C atom adsorbed on Rh(211) at a C precoverage of 5.6 nm⁻², 1.07 nm² cell by rev-vdW-DF2 (remark: the layer has a lower arrangement that the search missed) → shortest bond from adsorbate C to surface Rh 1.95 Å